When Zn<sub>5</sub>AuRh<sub>4</sub> [No. 123] is calculated with DFT-r2SCAN, the rhodium 4d density of states at the Fermi energy per eV per rhodium atom is 0.56, the gold 5d density of states at the Fermi energy per eV per gold atom is 0.046 and the zinc 3d density of states at the Fermi energy per eV per zinc atom is 0.015. We ran DFT-r2SCAN on YbF<sub>2</sub> [No. 136] and found that its local magnetic moment on Yb is 0.07 Bohr magnetons. When BeO<sub>2</sub>H<sub>2</sub> [No. 92] is calculated with DFT-r2SCAN, the E<sub>g</sub> (r2SCAN, no SOC) is 6.21 eV. We ran r2SCAN+rVV10 on Ga4SbAs3 [P-43m] and found that its energy separation between the two highest valence bands is 0.00 eV.